According to PBE+D3(BJ), InSb3SeTe5 (space group Cm) has a formation energy per atom of -0.12 eV atom⁻¹.